a bilayer of HfSSe (S-Hf-Se from the bottom) on ZrS2 in AbC BaC stacking, sites lettered from the bottom, anions in capitals, strained to a common lattice / optB86b-vdW (remark: not checked against measurements) / VBM energy with the top-side vacuum level set to zero: -5.853 eV / conduction band edge Ec relative to the vacuum level on the upper side: -5.462 eV
SnSSe (S-Sn-Se upward) on SnS₂, AbC AcB stacked heterobilayer, anion positions in capital letters, lowest plane first, strained to remove the lattice mismatch / r²SCAN+rVV10 (remark: not checked against measurements) / valence-band maximum (VBM) at Γ vs. vacuum above the slab: -6.234 eV / fraction of the VBM state localized on layer 1 from the bottom: 0.00 % / fraction of the VBM state localized on layer 2 from the bottom: 100 % / energy of the conduction band bottom at M with the top-side vacuum level set to zero: -5.092 eV / CBM weight on layer 1 from the bottom: 26 % / CBM weight on layer 2 from the bottom: 74 %
SnS-type monolayer of Sn₂SSe (Sn and S above, Sn and Se below), initialized with a polar distortion and relaxed / PBEsol (remark: not checked against measurements) / VBM energy with the top-side vacuum level set to zero: -4.274 eV / conduction band edge Ec relative to the vacuum level on the upper side: -3.369 eV
bilayer of GaSe-type Ga2SSe (S-Ga-Ga-Se from the bottom) on H-MoTe2 in AbA BccB stacking, anion positions in capital letters, lowest plane first, strained to remove the lattice mismatch / optB86b-vdW (remark: not checked against measurements) / VBM energy with the top-side vacuum level set to zero: -4.930 eV / conduction band edge Ec relative to the vacuum level on the upper side: -3.943 eV
monolayer NbOCl₂ (NbOI₂ type), subjected to -2% biaxial strain, after structural optimization of a polar input geometry / LDA (remark: not checked against measurements; it has no polar well) / VBM energy with the top-side vacuum level set to zero: -6.081 eV / conduction band edge Ec relative to the vacuum level on the upper side: -5.508 eV
bilayer of BiTeCl (Cl-Bi-Te from the bottom) on BiTeCl (Te-Bi-Cl from the bottom) in AbC BcA stacking, stacking written from the bottom layer up, anion sites capitalized / r²SCAN+rVV10 (remark: not checked against measurements) / VBM relative to the vacuum level above (at 0.20 of the way from Γ to K): -6.095 eV / fraction of the VBM state localized on layer 1 from the bottom: 50 % / fraction of the VBM state localized on layer 2 from the bottom: 50 % / zone-center conduction-band minimum (CBM) measured from the upper-surface vacuum level: -4.048 eV / CBM weight on layer 1 from the bottom: 50 % / CBM weight on layer 2 from the bottom: 50 %
bilayer of GaSe-type Ga2SeTe (Te-Ga-Ga-Se from the bottom) on SnSe2 in AbC AbbA stacking, anion positions in capital letters, lowest plane first, strained to remove the lattice mismatch / LDA (remark: not checked against measurements; rough, as the gap is nearly or fully closed) / VBM energy with the top-side vacuum level set to zero: -5.323 eV / conduction band edge Ec relative to the vacuum level on the upper side: -5.338 eV
bilayer of MoSiGeN4 (N-Si-N-Mo-N-Ge-N from the bottom) in AbBcBbA BaAcAaB stacking, stacking written from the bottom layer up, anion sites capitalized / r²SCAN+rVV10 (remark: not checked against measurements) / valence-band maximum (VBM) at Γ vs. vacuum above the slab: -5.808 eV / fraction of the VBM state localized on layer 1 from the bottom: 2 % / fraction of the VBM state localized on layer 2 from the bottom: 98 % / conduction band edge at K with respect to the vacuum level above the slab: -4.928 eV / CBM weight on layer 1 from the bottom: 100 % / CBM weight on layer 2 from the bottom: 0.00 %
bilayer of WSiGeN4 (N-Si-N-W-N-Ge-N from the bottom) on WSiGeN4 (N-Ge-N-W-N-Si-N from the bottom) in AbBcBbA BaAcAaB stacking, stacking written from the bottom layer up, anion sites capitalized / HSE06 on r²SCAN+rVV10 geometries (remark: not checked against measurements) / valence-band maximum (VBM) at Γ vs. vacuum above the slab: -5.807 eV / fraction of the VBM state localized on layer 1 from the bottom: 50 % / fraction of the VBM state localized on layer 2 from the bottom: 50 % / conduction band edge at K with respect to the vacuum level above the slab: -3.634 eV / CBM weight on layer 1 from the bottom: 50 % / CBM weight on layer 2 from the bottom: 50 %
bilayer of BiTeBr (Br-Bi-Te from the bottom) on BiTeBr (Te-Bi-Br from the bottom) in AbC BcA stacking, stacking written from the bottom layer up, anion sites capitalized / r²SCAN+rVV10 (remark: not checked against measurements) / VBM relative to the vacuum level above (at 0.20 of the way from Γ to K): -5.926 eV / fraction of the VBM state localized on layer 1 from the bottom: 50 % / fraction of the VBM state localized on layer 2 from the bottom: 50 % / zone-center conduction-band minimum (CBM) measured from the upper-surface vacuum level: -4.086 eV / CBM weight on layer 1 from the bottom: 50 % / CBM weight on layer 2 from the bottom: 50 %
a 6-layer stack of MoS2 in AbA BcB AbA CaC AbA BcB stacking, sites lettered from the bottom, anions in capitals / rev-vdW-DF2 with spin-orbit coupling (remark: not checked against measurements) / valence-band maximum (VBM) at Γ vs. vacuum above the slab: -5.565 eV / fraction of the VBM state localized on layer 1 from the bottom: 8 % / fraction of the VBM state localized on layer 2 from the bottom: 35 % / fraction of the VBM state localized on layer 3 from the bottom: 32 % / fraction of the VBM state localized on layer 4 from the bottom: 15 % / fraction of the VBM state localized on layer 5 from the bottom: 8 %
bilayer of H-MoSeTe (Se-Mo-Te from the bottom) on H-MoSeTe (Te-Mo-Se from the bottom) in AbA BaB stacking, stacking written from the bottom layer up, anion sites capitalized / rev-vdW-DF2 (remark: not checked against measurements) / VBM energy with the top-side vacuum level set to zero: -4.421 eV / conduction band edge Ec relative to the vacuum level on the upper side: -3.761 eV